Calculated properties

| formula | symmetry | system | method | remark | result |
|---|---|---|---|---|---|
| intermetallic Ru₂RhAl₃ | P3̄m1, No. 164 | neutral Rh vacancy (V_Rh), supercell of 36 atoms | r2SCAN | - | D(E) averaged from about 0.4 eV below to about 0.4 eV above E_F 0.469 states/eV per atom |
| hafnium germanide (Hf₂Ge) | I4/mcm, No. 140 | La-for-Hf substitution (La_Hf), 1/16 substitution | vdW-DF3-opt2 | - | D(E) averaged from about 0.4 eV below to about 0.4 eV above E_F 0.526 states/eV per atom |
| intermetallic ScAuGa | P6̄m2, No. 187 | Hg-for-Ga substitution (Hg_Ga), 1/12 substitution | PBEsol | - | D(E) averaged from about 0.4 eV below to about 0.4 eV above E_F 0.525 states/eV per atom |
| scandium ruthenium silicide (Sc₃Ru₄Si) | P4/mmm, No. 123 | neutral Ru antisite on the Si site (Ru_Si), supercell of 32 atoms | PBEsol | - | D(E) averaged from about 0.4 eV below to about 0.4 eV above E_F 0.793 states/eV per atom |
| Sc₄InGeC₂ | P6̄m2, No. 187 | neutral Ge interstitial (Geᵢ), supercell of 32 atoms | HSE06 | - | D(E) averaged from about 0.4 eV below to about 0.4 eV above E_F 0.261 states/eV per atom |
| intermetallic Mo₁₂PtAg₂Al | P2/m, No. 10 | neutral Mo antisite on the Ag site (Mo_Ag) (site 1 of 2), supercell of 32 atoms | r2SCAN | - | D(E) averaged from about 0.4 eV below to about 0.4 eV above E_F 0.681 states/eV per atom |
| Zr₂BTe | P6₃/mmc, No. 194 | Br-for-Te substitution (Br_Te), x_Br = 25% | HSE03 | - | D(E) averaged from about 0.4 eV below to about 0.4 eV above E_F 0.350 states/eV per atom |
| Hf₃TaS₇Se | P3m1, No. 156 | - | LDA | doubtful | D(E) averaged from about 0.4 eV below to about 0.4 eV above E_F 0.227 states/eV per atom |
| UAgCu4 | F-43m | Zr substituting for U, 1 in 4 | PBEsol+SOC | not the ground state | D(E) averaged from about 0.4 eV below to about 0.4 eV above E_F 0.951 states/eV per atom; total magnetization of the cell 3.208 μB; maximum local spin moment 1.148 μB; largest orbital moment magnitude on any atom 2.383 μB |
| Sc₆Bi₃Te₂S | C2/m, No. 12 | - | r²SCAN+SOC | - | D(E) averaged from about 0.4 eV below to about 0.4 eV above E_F 0.538 states/eV per atom |
| Ti₂AlC MAX phase | - | Co-for-Ti substitution (Co_Ti), 1/16 substitution | HSE06 | - | D(E) averaged from about 0.4 eV below to about 0.4 eV above E_F 0.325 states/eV per atom |
| barium zinc aluminum silicide (BaZnAlSi₂) | I4̄m2, No. 119 | Co-for-Si substitution (Co_Si), x_Co = 10% | PBEsol | - | D(E) averaged from about 0.4 eV below to about 0.4 eV above E_F 0.345 states/eV per atom |
| LiBi | P4/mmm | - | AM05 | - | D(E) averaged from about 0.4 eV below to about 0.4 eV above E_F 0.334 states/eV per atom |
| L12 ZnPt₃ | - | - | OFR2 | - | D(E) averaged from about 0.4 eV below to about 0.4 eV above E_F 0.766 states/eV per atom |
| ordered Sr₀.₅Ca₀.₅CuP | P3̄m1, No. 164 | neutral Ca antisite on the Cu site (Ca_Cu), supercell of 24 atoms | r²SCAN+rVV10 | - | D(E) averaged from about 0.4 eV below to about 0.4 eV above E_F 0.301 states/eV per atom |
| HfGa2-type TiAl₂ | - | - | HSEsol | - | D(E) averaged from about 0.4 eV below to about 0.4 eV above E_F 0.328 states/eV per atom |
| BaSrPt8B2 | P6/mmm | neutral Pt-on-B antisite, 36-atom cell | r²SCAN+D3(BJ) | - | D(E) averaged from about 0.4 eV below to about 0.4 eV above E_F 0.500 states/eV per atom |
| Sr₂Pt₆BSb | R3̄m, No. 166 | Al-for-B substitution (Al_B), 1/4 substitution | r2SCAN | - | D(E) averaged from about 0.4 eV below to about 0.4 eV above E_F 0.410 states/eV per atom |
| PtAl4Ga | P4/mmm | - | r2SCAN | - | D(E) averaged from about 0.4 eV below to about 0.4 eV above E_F 0.251 states/eV per atom |
| intermetallic Zr₃Co₈In | P3m1, No. 156 | - | PBEsol | - | D(E) averaged from about 0.4 eV below to about 0.4 eV above E_F 1.264 states/eV per atom; spin polarisation in the vicinity of the Fermi level -23.58 %; Hill-averaged shear modulus G_H 77.39 GPa; polycrystalline Young's modulus (Hill) 204.2 GPa; elastic stiffness coefficient c11 307.7 GPa; elastic stiffness coefficient c12 148.2 GPa |
| intermetallic Au₃In₃Sn | R3̄, No. 148 | Bi-for-Sn substitution (Bi_Sn), 1/4 substitution | r²SCAN+SOC | - | D(E) averaged from about 0.4 eV below to about 0.4 eV above E_F 0.380 states/eV per atom |
| intermetallic PtZn₃ | Pm3̄m, No. 221 | neutral Zn antisite on the Pt site (Zn_Pt), supercell of 32 atoms | PBEsol | - | D(E) averaged from about 0.4 eV below to about 0.4 eV above E_F 0.291 states/eV per atom |
| Sc3CoAu2 | P4/mmm | Nb substituting for Sc (13-fold site), 1 in 12 | LDA | - | D(E) averaged from about 0.4 eV below to about 0.4 eV above E_F 0.900 states/eV per atom; maximum local spin moment 0.001 μB |
| yttrium germanide (Y₅Ge₃) | P6₃/mcm, No. 193 | - | LDA | - | D(E) averaged from about 0.4 eV below to about 0.4 eV above E_F 0.670 states/eV per atom |
| PtPS | P2₁3, No. 198 | - | r²SCAN+D3(BJ) | - | D(E) averaged from about 0.4 eV below to about 0.4 eV above E_F 0.469 states/eV per atom |
| CaFe₂SiP | I4mm, No. 107 | - | HSEsol | - | D(E) averaged from about 0.4 eV below to about 0.4 eV above E_F 0.491 states/eV per atom |
| Ca2Pd3Al4Ge | P-4m2 | - | WC | - | D(E) averaged from about 0.4 eV below to about 0.4 eV above E_F 0.454 states/eV per atom |
| manganese mononitride | Fm3̄m, No. 225 | Br-for-N substitution (Br_N), 1/16 substitution | HSE06 | not the ground state | D(E) averaged from about 0.4 eV below to about 0.4 eV above E_F 0.252 states/eV per atom; spin polarisation in the vicinity of the Fermi level 43.46 %; total magnetization of the cell 60.82 μB; maximum local spin moment 3.633 μB |
| intermetallic Pt₂NiCu₅ | Pbam, No. 55 | neutral Ni vacancy (V_Ni), supercell of 32 atoms | HSE06 | - | D(E) averaged from about 0.4 eV below to about 0.4 eV above E_F 0.340 states/eV per atom |
| Ti3Nb2Ru6Al | Pmm2 | V substituting for Ti (next to 8 Ru), 1 in 6 | HSE06 | doubtful: the average over energy may be far from the value at the Fermi level itself, and can even change the other way | D(E) averaged from about 0.4 eV below to about 0.4 eV above E_F 0.269 states/eV per atom |
| ordered Li₂RhAl₀.₅Ga₀.₅ | P4̄m2, No. 115 | - | optB88-vdW | - | D(E) averaged from about 0.4 eV below to about 0.4 eV above E_F 0.312 states/eV per atom |
| intermetallic YMgZn₁₁ | P1, No. 1 | well-separated dopants | r²SCAN+rVV10 | - | D(E) averaged from about 0.4 eV below to about 0.4 eV above E_F 0.219 states/eV per atom; energy change ΔE on forming the pair from isolated defects -0.031 eV |